Computed values

When Ti2Rh2AsP (P-4m2) is calculated with HLE16, the hole mass (harmonic mean over directions) is 0.654 m_e. When Cl6GeNa2Sn (R3) is calculated with DFT (r2SCAN), the static dielectric constant is 5.3.